Simulation summary

BaPtGa(001) slab [P2₁3, #198], 13.6 Å thick
functional: HISS
remark: doubtful: it includes the strain energy of another functional's geometry
specific surface energy: 0.78 J m-2

Ba2SrLaRuZnO8 [Amm2]
functional: r2SCAN
net magnetic moment μ: 0.21 μB per atom

Mg₂Ag₂In, slab cut parallel to the (100) plane, thickness: approx. 8 Å, indexing: ordered cell
functional: PBEsol+D3(BJ)
workfunction: 3.91 eV

Mg₈PdAu₂(001) slab [Immm, #71], 18.7 Å thick
functional: HSE06
workfunction: 3.83 eV

PtPdTe₄(110) slab [C2/m, #12], 11.9 Å thick
functional: HISS
workfunction: 4.98 eV

SrCa₂Au₃(110) slab [P4/mmm, #123], 7.7 Å thick
functional: r2SCAN
remark: doubtful
mean density of states in a window of roughly ±0.2 eV centred on EF: 0.728 states/eV per atom

Ca2PtNiN [P4/mmm], neutral Ni vacancy, 30-atom cell
functional: r2SCAN
remark: doubtful
mean density of states in a window of roughly ±0.4 eV centred on EF: 0.218 states/eV per atom
spin polarization P close to the Fermi level: -5.95 %
total magnetic moment per cell: 2.01 μ_B
maximum local spin moment: 0.822 μ_B

RuRhPt₆ [P4/mmm, #123], neutral Ru vacancy defect (v(Ru)), 32-atom simulation cell
functional: PBEsol
mean density of states in a window of roughly ±0.4 eV centred on EF: 1.492 states/eV per atom

silicon(IV) selenide [P4̄m2, #115], 2D form, number of layers: 1
functional: HSE06+D3
cleavage energy: 0.18 J m-2

SrIr2As2 [I4/mmm], Sn substituting for As, 1 in 10
functional: HSE06
substitutional energy: 0.60 eV

K2Hg2SO3Cl4 [P21/m], In substituting for Hg (next to 2 Cl), 1 in 4
functional: TM
theoretical largest spacing between adjacent energy levels near the Fermi level: 1.456 eV
theoretical highest occupied to lowest unoccupied eigenvalue gap: 0.000 eV

TaW4 [I4/m], neutral Ta vacancy, 25-atom cell
functional: r2SCAN
mean density of states in a window of roughly ±0.4 eV centred on EF: 0.523 states/eV per atom

Ti₄NiCu [P4/mmm, #123], substitutional Mn on the Ni site (Mn(Ni)), 1 out of 4
functional: r2SCAN
mean density of states in a window of roughly ±0.4 eV centred on EF: 0.771 states/eV per atom

Ta₂Mn₃Ge [R3̄m, #166], neutral Ge vacancy defect (v(Ge)), 24-atom simulation cell
functional: HSE12s
mean density of states in a window of roughly ±0.4 eV centred on EF: 0.622 states/eV per atom
spin polarization P close to the Fermi level: 9.93 %
total magnetic moment per cell: 41.27 μ_B
maximum local spin moment: 4.019 μ_B

Y₂GeMoO₈ [I4̄, #82], substitutional Ga on the Ge site (Ga(Ge)), 1 out of 4
functional: LDA
remark: doubtful: it includes the strain energy of another functional's geometry
substitutional energy: 1.99 eV

NaGeF2Br [P21/m]
functional: r2SCAN
ΔHf: -2.06 eV per atom